Crystal  System  Functional  Remark  Result
non-crystalline TiO2 with 4.1 surface OH groups per square nanometer  reaction O-H* + HfCpCl3 → O-Hf(C5H5)Cl2* + HCl (HfCpCl3 = trichloro(cyclopentadienyl)hafnium), in-plane cell area 1.46 nm², pressure of the gas 10 Pa  transition-state theory on optB88-vdW//r2SCAN+rVV10  not checked against measurements; one patch of a glass that a learned potential made; with estimated vibrations  E_a for desorption of the gaseous product (Arrhenius, 250 °C) 0.51 eV; lg(k_des/s⁻¹) for gaseous product desorption, T = 250 °C 11.1
aqueous equilibrium C6H11N3O2²⁺ ⇌ C6H10N3O2⁺ + H⁺  ligand, in any protonation state: L-histidinate  ωB97M-V/SMD//B3LYP-D4 with 12 explicit outer waters  the method's mean absolute error on like measurements is 1.1 log units  acid ionization constant (pK_a) at 25 °C 1.4; standard molar Gibbs energy of reaction at 25 °C 7.8 kJ/mol